CaPtP (P63/mmc), (11-20) surface, 4.0 Å film by HSE06 (remark: doubtful: it includes the strain energy of another functional's geometry) -> surface energy σ 1.1 J/m^2
Ni5As (C2/m), (110) surface, 12.2 Å film by HSE06 (remark: doubtful: it includes the strain energy of another functional's geometry) -> surface energy σ 1.7 J/m^2
MoNiB2 (Pnma), (001) surface, 4.5 Å film by PBEsol -> surface energy σ 2.5 J/m^2
(010) monoclinic InGaS2 surface (C2/c), 11.9 Å slab by HSE06 (remark: doubtful: it includes the strain energy of another functional's geometry) -> surface energy σ 0.2 J/m^2
(110) orthorhombic Pt3Au surface (Pmmm), 4.6 Å slab by WC (remark: doubtful: it includes the strain energy of another functional's geometry) -> surface energy σ 1.7 J/m^2
(100) tetragonal RbMnSe2 surface (I-4m2), 3.9 Å slab by HSE06 (remark: doubtful: it includes the strain energy of another functional's geometry) -> surface energy σ 0.3 J/m^2
SrGeF6 (R-3m), (11-20) surface, 3.6 Å film by r2SCAN -> surface energy σ 0.3 J/m^2
NaBaHgBi (F-43m), (110) surface, 5.7 Å film by HSE06 -> surface energy σ 0.3 J/m^2
(010) monoclinic Ni3Sb2As2 surface (P2_1/c), 12.7 Å slab by r²SCAN+rVV10 -> surface energy σ 1.1 J/m^2
Sc2Au2Zn3 (C2/m), (100) surface, 13.2 Å film by PET-OMAD-S (machine-learned potential) -> surface energy σ 1.3 J/m^2
(001) orthorhombic Sc3GeTe2 surface (Fddd), 6.0 Å slab by HISS (remark: doubtful: it includes the strain energy of another functional's geometry) -> surface energy σ 1.5 J/m^2
Ca3YZr2N6 (C2/m), (010) surface, 15.1 Å film by HISS (remark: doubtful: it includes the strain energy of another functional's geometry) -> surface energy σ 2.0 J/m^2
(001) tetragonal LaNi4In6 surface (I-42m), 4.7 Å slab by HISS (remark: doubtful: it includes the strain energy of another functional's geometry) -> surface energy σ 1.2 J/m^2
Ba4Sr3Ca2 (C2/m), (010) surface, 10.0 Å film by r2SCAN -> surface energy σ 0.4 J/m^2
(100) orthorhombic Cd3Zn2Se2Te3 surface (Imm2), 4.3 Å slab by PBEsol -> surface energy σ 0.2 J/m^2
BaNiGe2 (R-3m), (11-20) surface, 8.1 Å film by HSE06 (remark: doubtful: it includes the strain energy of another functional's geometry) -> surface energy σ 0.7 J/m^2
(100) triclinic Ag7Cu2 surface (P-1), 4.8 Å slab by r2SCAN (remark: doubtful: a label or description may not fit the structure that was computed) -> surface energy σ 1.2 J/m^2
CdHg2Zn2Se5 (Imm2), (010) surface, 6.3 Å film by r2SCAN -> surface energy σ 0.3 J/m^2
(001) monoclinic BeP2 surface (C2/c), 3.7 Å slab by HISS -> surface energy σ 1.6 J/m^2
(11-20) rhombohedral ZrTiNi2Ge2 surface (R3m), 8.1 Å slab by MACE-MPA-0 (machine-learned potential) -> surface energy σ 1.8 J/m^2
Ta4CoAl (P4/mcc), (110) surface, 8.8 Å film by PBEsol -> surface energy σ 3.0 J/m^2
(010) monoclinic KAsF6 surface (C2/m), 11.5 Å slab by vdW-DF3-opt1 (remark: doubtful: it includes the strain energy of another functional's geometry) -> surface energy σ 0.1 J/m^2
YAuIn (P-62m), (10-10) surface, 19.8 Å film by PBEsol -> surface energy σ 1.4 J/m^2
(010) monoclinic La6P5S surface (C2/m), 18.9 Å slab by r²SCAN+D4 -> surface energy σ 1.5 J/m^2